Calculated properties

Task: estimate the DFT (PBE) result for In(As)⁰ in AsIn₂Sb in P3m1, #156 (36-atom host supercell, chemical potentials taken from the elemental phases).
Answer: defect formation energy 1.6 eV

Q: What does SevenNet-l3i5 (machine-learned potential) give for Sb(As)⁰ (site 3 of 5) in As₅Ga₆Sb in P1, #1 (24-atom host supercell, chemical potentials taken from the elemental phases)?
A: The defect formation energy is 0.5 eV.

Q: What does DFT-LDA give for V(Se)⁰ in SeTe₃Zn₄ in P4̄m2, #115 (32-atom host supercell, chemical potentials taken from the elemental phases) (remark: doubtful: it includes the strain energy of another functional's geometry)?
A: The defect formation energy is 3.6 eV.

Task: estimate the vdW-DF2 result for V(C)⁰ (site 5 of 5) in C₅Si₄Sn in R3m, #160 (30-atom host supercell, chemical potentials taken from the elemental phases) (remark: doubtful: it includes the strain energy of another functional's geometry).
Answer: defect formation energy -0.3 eV

Q: What does MACE-MPA-0 (machine-learned potential) give for W(Te)⁰ (next to 3 Mo) in MoSe₃TeW in P3m1, #156 (36-atom host supercell, chemical potentials taken from the elemental phases) (remark: doubtful: it includes the strain energy of another functional's geometry)?
A: The defect formation energy is 3.6 eV.

Q: What does DFT (PBE) give for V(Ge)⁰ in GeSiW in I4mm, #107 (27-atom host supercell, chemical potentials taken from the elemental phases)?
A: The defect formation energy is 1.7 eV.

Q: What does SevenNet-0 (machine-learned potential) give for a neutral N vacancy in HfN in P63/mmc (36-atom cell, Hf-rich)?
A: The defect formation energy is -0.2 eV.

Q: What does DFT-LDA give for Hᵢ⁰ in GaNaO₂ in R3̄m, #166 (28-atom host supercell, chemical potentials taken from the elemental phases) (remark: doubtful: it includes the strain energy of another functional's geometry)?
A: The defect formation energy is 2.4 eV.